Simulation summary

Formula & Space group & Functional & G-modulus [GPa] & Young's modulus E [GPa] \\
\hline
Au$_{2}$TiAl & Fm$\bar{3}$m, cubic & DFT (r2SCAN) & 28 & 81 \\
LuAgSe2 & P212121 & r2SCAN+rVV10 & 26 & 69 \\
La$_{4}$Bi$_{3}$ & I$\bar{4}$3d, cubic & DFT (r2SCAN) & 27 & 69 \\
Co$_{3}$Ni$_{2}$ & R$\bar{3}$m, rhombohedral & DFT (r2SCAN) & 105 & 271 \\
HoZn$_{2}$ & Imma, orthorhombic & DFT (r2SCAN) & 47 & 117 \\
Zr$_{6}$ON$_{2}$ & P$\bar{3}$1m, trigonal & r2SCAN+rVV10 & 95 & 241 \\
Cr$_{8}$O$_{21}$ & P$\bar{1}$, triclinic & r2SCAN+U & 17 & 43 \\
FePd$_{2}$Au & P4/mmm, tetragonal & DFT (r2SCAN) & 46 & 128 \\
Ca$_{2}$Rh$_{2}$Al & Immm, orthorhombic & DFT (r2SCAN) & 34 & 89 \\
alpha-SrCN$_{2}$ & - & DFT (r2SCAN) & 17 & 47 \\
ScGe$_{3}$ & Cmcm, orthorhombic & r2SCAN+rVV10 & 64 & 155 \\
ErInO$_{3}$ & P6$_{3}$cm, hexagonal & r2SCAN+rVV10 & 66 & 176 \\